First-principles data

Q: What does SevenNet-0 (machine-learned potential) give for orthorhombic barium scandium aluminum oxide Ba6Sc3AlO12 (Amm2, #38)?
A: The formation energy is -3.02 eV per atom.

Q: What does PET-OMat-S (machine-learned potential) give for monoclinic nickel tin antimonide Ni2Sn2Sb (P21/m, #11)?
A: The volume is 19.4 Å³ per atom.